| crystal | symmetry | system | theory | remark | result | expt. |
|---|---|---|---|---|---|---|
| MoRu | P-6m2 | (11-20) surface, 4.1 Å film | PBEsol | - | calculated bandgap energy 0.0 eV | bulk Mo0.5Ru0.5 (alloy): band gap 0 eV (a metal, no gap) |
| Sn$_{3}$Ge$_{3}$H$_{2}$ | - | freestanding sheet, Br substitution at the outermost H sites | PBEsol+D3 | - | workfunction 5.5 eV | - |
| K$_{2}$Se$_{3}$ | Cmc2$_{1}$ | - | HSE06@PBE | - | calculated minimum direct band gap 1.408 eV | - |
| FeCo$_{2}$Pt(010) | C2/m | film thickness 6.4 Å | PET-OMat-S (machine-learned potential) | - | surface energy 2.2 J m⁻² | - |
| Sb | - | (10-11) film, about 11 Å thick, with In for the outermost Sb | PBE | - | calculated bandgap energy 0.0 eV | - |
| LiCuIn$_{4}$ | I422 | - | PBE | - | lowest Γ-point phonon frequency excluding acoustic modes (imaginary reported as negative) 57.41 cm-1 | - |
| CaBe2Ge2 | P4/nmm | (100) surface, 7.9 Å film | MACE-MPA-0 (machine-learned potential) | - | surface energy 0.8 J m⁻² | - |
| alpha-Ga2O3 | R-3c | (0001) surface, 6.7 Å film | r²SCAN+rVV10 | doubtful: it includes the strain energy of another functional's geometry | surface energy 1.4 J m⁻² | - |